DFT results

- ScInAl2N4 [C2/m], +2% biaxial strain in the (001) plane, other dimensions held: PBEsol strain energy 12.45 meV/atom, half-trace of the in-plane stress tensor (compression negative) 9.772 GPa
- bixbyite indium oxide, biaxial ε_∥ = +3%, (111) plane: DD-r2SCANH calculated direct gap E_g,dir 3.224 eV [lab value: unstrained In2O3 (Ia-3): band gap = 2.6 eV]
- BaAu₂SiTe₃Se [No. 1], [100] axis strained uniaxially by +1.6%: LDA calculated direct gap E_g,dir 0.857 eV
- ZrTaSi2 [Pmc21]: r2SCAN+rVV10 mean density of states in a window of roughly ±0.4 eV centred on E_F 0.416 states/eV per atom
- Ir₂CoAl₄ [No. 166]: MACE-MPA-0 (machine-learned potential) G_VRH 87.83 GPa, VRH-averaged elastic modulus E 226.4 GPa, elastic stiffness c11 311.1 GPa, elastic stiffness c12 124.5 GPa, elastic stiffness c13 109.2 GPa, elastic stiffness c33 303.1 GPa
- CsKMgSe₂ [No. 119]: PBEsol K_0 16 GPa
- ZrIrCoAl [No. 216]: vdW-DF-cx mean density of states in a window of roughly ±0.2 eV centred on E_F 0.389 states/eV per atom, average v_F 3.648 10⁵ m/s, spin polarisation in the vicinity of the Fermi level 56.14 %, largest atomic spin magnetic moment 0.947 μB
- Sc₂InAlN₄ [No. 12], [100] axis strained uniaxially by -2.4%: HSE06 calculated E_gap 2.70 eV
- K2AgIrCl6 [P-3m1], -0.5% uniaxial strain along [1-100]: r²SCAN calculated direct gap E_g,dir 2.265 eV
- CrCo₃ [No. 221]: OFR2 mean density of states in a window of roughly ±0.2 eV centred on E_F 1.427 states/eV per atom, average v_F 2.141 10⁵ m/s
- YNiCdSi₂ [No. 119]: mBEEF mean density of states in a window of roughly ±0.2 eV centred on E_F 0.226 states/eV per atom
- Cr3Si-type V₃As: MACE-MPA-0 (machine-learned potential) enthalpy of formation -0.38 eV per atom
- Ta₂NbIn [No. 123], with the lattice vectors of Zr₂NbIn: WC (remark: doubtful) average v_F 3.360 10⁵ m/s
- Mg2Pd3As [R-3m]: SevenNet-0 (machine-learned potential) G_VRH 26.47 GPa, VRH-averaged elastic modulus E 73.12 GPa, elastic stiffness c11 134.6 GPa, elastic stiffness c12 75.03 GPa, elastic stiffness c13 82.05 GPa, elastic stiffness c33 190.8 GPa
- ditungsten carbide [No. 140]: PET-OMat-S (machine-learned potential) atomic volume 12.1 Å^3/atom
- ZrSe₂Br₂ [No. 12]: PET-OMAD-S+D3(BJ) (machine-learned potential) lowest zone-centre optic mode frequency (negative when imaginary) 60.06 1/cm
- Ga2Te5 [I4/m], -2.4% uniaxial strain along [001]: PBEsol static dielectric constant 25.4
- PdCo₈ [No. 139], (001)-plane biaxial strain: +3%, cell clamped out of plane: SevenNet-0 (machine-learned potential) strain energy 24.59 meV/atom, half-trace of the in-plane stress tensor (compression negative) 10.80 GPa
- BaCaBeN₂ [No. 63]: HSE06 average distance from Ca to its 5 nearest neighbors 2.660 Å
- MgAlB₄ [No. 191], periodic 1/1 multilayer: LDA atomic volume 8.7 Å^3/atom
- MgCdZn2O4 [Pmm2]: PET-OMAD-S+D3(BJ) (machine-learned potential) lowest zone-centre optic mode frequency (negative when imaginary) 68.16 1/cm, directionally averaged lattice thermal conductivity κ_L at room temperature 12.97 W/(m·K), average κ_L at room temperature (isotopically pure) 13.59 W/(m·K)
- RbK₂LaBr₆ [No. 146], biaxial ε_∥ = +1%, (0001) plane: N12-SX calculated E_gap 5.81 eV
- HfWTi₂C₄ [No. 47]: PBEsol calculated E_gap 0.00 eV
- TiHfCN [No. 119]: r²SCAN calculated E_gap 0.00 eV